First-principles data

Task: estimate the r²SCAN result for trigonal Ba$_3$Au$_2$Zn$_2$P$_4$ (space group P$\bar{3}$m1, no. 164) (at a pressure of 6 GPa).
Answer: atomic volume 22.5 A^3/atom

Q: What does TM give for MgLa2HfO6 (space group R-3)?
A: The atomic volume is 12.9 A^3/atom.